Relaxed structures from a DFT study of the gas-phase protolysis Ta(NH2)I4 + NH3 → Ta(NH2)2I3 + HI

They can include metastable forms and fragments. Learned potentials proposed many of the starting structures.

A free molecule (2 H, 4 I, 1 N and 1 Ta atoms, singlet), relaxed in ωB97X-D3(BJ):
8
pbc="F F F"
Ta 0.466 0.074 -0.354
I -0.301 2.621 -0.513
I 2.793 0.738 0.646
I 0.219 -0.26 -2.94
I 0.931 -2.522 0.033
N -1.074 -0.17 0.818
H -1.324 -1.053 1.239
H -1.709 0.572 1.071

The reactants' complex (5 H, 4 I, 2 N and 1 Ta atoms, singlet), relaxed in ωB97X-D3(BJ):
12
pbc="F F F"
Ta -0.324 -0.061 0.229
I -0.606 2.576 -0.125
I 1.521 0.393 2.159
I -1.387 -0.514 -2.22
I 0.181 -2.679 0.442
N -1.926 -0.154 1.317
H -2.275 -1.009 1.732
H -2.517 0.634 1.549
N 1.614 0.183 -1.119
H 1.374 0.561 -2.03
H 2.294 0.791 -0.671
H 2.051 -0.724 -1.262

An intermediate (5 H, 4 I, 2 N and 1 Ta atoms, singlet), relaxed in ωB97X-D3(BJ):
12
pbc="F F F"
Ta 0.943 -0.673 0.063
I -2.741 1.321 1.274
I 3.057 -1.607 1.283
I 2.288 -0.079 -2.139
I -0.633 -2.702 0.511
N 0.56 0.792 1.165
H 1.173 1.384 1.713
H -0.469 1.048 1.318
N -0.812 0.023 -1.168
H -0.592 0.858 -1.706
H -1.192 -0.668 -1.809
H -1.582 0.304 -0.505
